First-principles data

| crystal | system | functional | density of states N(E) averaged over approximately E_F ± 0.4 eV [states/eV per atom] |
|---|---|---|---|
| Ni3Ti-type TiPt3 | Cd dopant on a Pt site (CdPt) (site 2 of 2), 2.78% Cd substitution | r2SCAN+SOC | 0.539 |